zirconium diiodide [P6₃/mmc, no. 194] was studied in HSE06+D3, where its static permittivity equals 12.